Q: What does DFT (r2SCAN) give for Ti6RuAlC4 (P-6m2) (remark: doubtful)?
A: The bulk resistivity at room temperature is 31.4 micro-ohm cm.